Computed values

compound & space group & system & method & remark & result \\
\hline
KCd4As3 & R-3m & - & r²SCAN & - & magnetization M 0.00 μB per atom \\
TlLaLi & P-6m2 & - & r²SCAN & - & B$_0$ 40 GPa \\
Mo$_3$NbSc$_{17}$O$_{36}$ & P1 & - & r²SCAN & - & heat of formation -3.46 eV/atom \\
In$_2$Ti$_5$Sb & I4/mmm & - & r²SCAN & - & equilibrium crystal shape (ECS) elongation 1.16; flatness of the Wulff construction 1; average surface energy γ$_{avg}$ of the Wulff particle 1.459 J/m2; formation energy of a 5 nm nanoparticle -0.129 eV/atom; Wulff crystal sphericity 0.92 \\
Er$_2$C$_2$Se & C2/c & - & r²SCAN & 4f moments left out & magnetization M 0.00 μB per atom \\
B2 YIn & Pm-3m & (110) surface & r²SCAN & - & γ$_{surf}$ 0.93 J/m2 \\
FePd8 & I4/mmm & (211) surface & r²SCAN & - & γ$_{surf}$ 1.79 J/m2 \\
Nd$_3$NSe$_3$ & Pnma & - & the study of doping limits (r²SCAN, against HSE06's band edges) & - & n-type dopability limit below the conduction-band minimum (CBM) -1.02 eV; p-type pinning energy relative to the VBM 0.92 eV; lesser of the p-type doping limit above E$_V$ and the n-type doping limit below E$_C$ -1.02 eV \\
AuAg$_2$CsTe$_2$ & C2/m & - & G0W0 from r²SCAN (with r²SCAN's spin-orbit coupling added) & - & calculated E$_g$^dir (G0W0+SOC) 1.08 eV; calculated difference between the direct and fundamental band gaps (G0W0+SOC) 0.00 eV \\
HoO$_4$N & Aem2 & - & HSE & 4f levels left out & calculated energy gap 4.48 eV \\
(110) IrNb$_2$B$_2$ surface & Pnnm & - & r²SCAN & - & work function 4.27 eV \\
Sb2TeS5 & Cmcm & (010) surface & r²SCAN+rVV10 & perhaps lowered by a distortion & γ$_{surf}$ 0.14 J/m2 \\
cubic Zn$_3$N$_2$ & - & - & r²SCAN & - & modulus of elasticity in shear 66 GPa; Young's modulus E 172 GPa \\
HgZn16Be15Te32 & I-4m2 & (211) surface & r²SCAN & - & γ$_{surf}$ 0.52 J/m2 \\
(2-10) PdSr$_3$Li surface & P-1 & - & r²SCAN & - & γ$_{surf}$ 0.42 J/m2 \\
In2Ga4O9 & P-3c1 & - & r²SCAN & - & heat of formation -1.96 eV/atom \\